{"compound": "trigonal barium indium ruthenium oxide (Ba3InRu2O9)", "space_group": "P-3m1", "system": "Ru-99 Moessbauer spectrometry", "method": "r²SCAN", "Ru Mössbauer isomer shift with respect to ruthenium metal [mm/s]": -0.20, "signed quadrupole coupling constant (QCC) of Ru [mm/s]": -0.03}
{"compound": "tetragonal Y3RuPt2 intermetallic", "space_group": "P4/mmm", "system": "Ru-99 Moessbauer spectrometry", "method": "r²SCAN", "Ru Mössbauer isomer shift with respect to ruthenium metal [mm/s]": -0.15, "signed quadrupole coupling constant (QCC) of Ru [mm/s]": 0.29, "EFG V_zz (Ru) [×10²¹ V/m²]": 3.79, "η_Q(Ru)": 0.00}
{"compound": "tetragonal Cr2RuIr9 intermetallic", "space_group": "P4/mmm", "system": "Ru-99 Moessbauer spectrometry", "method": "r²SCAN", "Ru Mössbauer isomer shift with respect to ruthenium metal [mm/s]": -0.17, "signed quadrupole coupling constant (QCC) of Ru [mm/s]": -0.03, "EFG V_zz (Ru) [×10²¹ V/m²]": -0.39, "η_Q(Ru)": 0.00}
{"compound": "tetragonal FeRu4Ir4 intermetallic", "space_group": "I4/mmm", "system": "Ru-99 Moessbauer spectrometry", "method": "r²SCAN", "Ru Mössbauer isomer shift with respect to ruthenium metal [mm/s]": -0.06, "signed quadrupole coupling constant (QCC) of Ru [mm/s]": 0.15, "EFG V_zz (Ru) [×10²¹ V/m²]": 1.90, "η_Q(Ru)": 0.11}
{"compound": "RuIrO4", "space_group": "I41md", "system": "99Ru Mössbauer spectrum", "method": "r²SCAN", "Ru Mössbauer isomer shift with respect to ruthenium metal [mm/s]": -0.27, "signed quadrupole coupling constant (QCC) of Ru [mm/s]": 0.92, "EFG V_zz (Ru) [×10²¹ V/m²]": 11.9, "η_Q(Ru)": 0.54}
{"compound": "orthorhombic LaMg2Ru intermetallic", "space_group": "Cmcm", "system": "Ru-99 Moessbauer spectrometry", "method": "r²SCAN", "Ru Mössbauer isomer shift with respect to ruthenium metal [mm/s]": -0.23, "signed quadrupole coupling constant (QCC) of Ru [mm/s]": 0.88, "EFG V_zz (Ru) [×10²¹ V/m²]": 11.3, "η_Q(Ru)": 0.08}
{"compound": "tetragonal Sc4RuAl3 intermetallic", "space_group": "P4/mmm", "system": "Ru-99 Moessbauer spectrometry", "method": "r²SCAN", "Ru Mössbauer isomer shift with respect to ruthenium metal [mm/s]": -0.09, "signed quadrupole coupling constant (QCC) of Ru [mm/s]": 0.07, "EFG V_zz (Ru) [×10²¹ V/m²]": 0.85, "η_Q(Ru)": 0.00}
{"compound": "K4Ru2OF10", "space_group": "I4/mmm", "system": "99Ru Mössbauer spectrum", "method": "r²SCAN", "Ru Mössbauer isomer shift with respect to ruthenium metal [mm/s]": -0.29, "signed quadrupole coupling constant (QCC) of Ru [mm/s]": 0.73, "EFG V_zz (Ru) [×10²¹ V/m²]": 9.40, "η_Q(Ru)": 0.00}
{"compound": "La8RuAu2", "space_group": "C2/m", "system": "99Ru Mössbauer spectrum", "method": "r²SCAN", "Ru Mössbauer isomer shift with respect to ruthenium metal [mm/s]": 0.24, "signed quadrupole coupling constant (QCC) of Ru [mm/s]": 0.99, "EFG V_zz (Ru) [×10²¹ V/m²]": 12.8, "η_Q(Ru)": 0.78}
{"compound": "tetragonal LaRu2SiP", "space_group": "I4mm", "system": "Ru-99 Moessbauer spectrometry", "method": "r²SCAN", "Ru Mössbauer isomer shift with respect to ruthenium metal [mm/s]": -0.37, "signed quadrupole coupling constant (QCC) of Ru [mm/s]": 0.21, "EFG V_zz (Ru) [×10²¹ V/m²]": 2.65, "η_Q(Ru)": 0.28}
{"compound": "orthorhombic barium ruthenium silicide (BaRuSi)", "space_group": "Cmcm", "system": "Ru-99 Moessbauer spectrometry", "method": "r2SCAN+rVV10", "Ru Mössbauer isomer shift with respect to ruthenium metal [mm/s]": -0.33, "signed quadrupole coupling constant (QCC) of Ru [mm/s]": 0.77, "EFG V_zz (Ru) [×10²¹ V/m²]": 9.95, "η_Q(Ru)": 0.06}
{"compound": "hexagonal Hf6RuGa2 intermetallic", "space_group": "P-62m", "system": "Ru-99 Moessbauer spectrometry", "method": "r²SCAN", "Ru Mössbauer isomer shift with respect to ruthenium metal [mm/s]": 0.19, "signed quadrupole coupling constant (QCC) of Ru [mm/s]": 1.25, "EFG V_zz (Ru) [×10²¹ V/m²]": 16.2, "η_Q(Ru)": 0.00}